K3Pd3P2 (R-3m, rhombohedral) by DFT (r2SCAN) → real part of the dielectric constant at a wavelength of 633 nm 1.8, dielectric loss factor ε″ at 633 nm wavelength 3.7
RhPtCuGa (F-43m, cubic) by DFT (r2SCAN) → real part of the dielectric constant at a wavelength of 633 nm 1.1, dielectric loss factor ε″ at 633 nm wavelength 24